First-principles data

KNaH2 (space group P4/mmm) was studied in HSE06, where its calculated band-gap energy equals 3.5 eV.

Cd₄Mg₃ZnTe₈ (space group I-4m2) was studied in PBEsol, where its average volume per atom equals 33 Å³ per atom.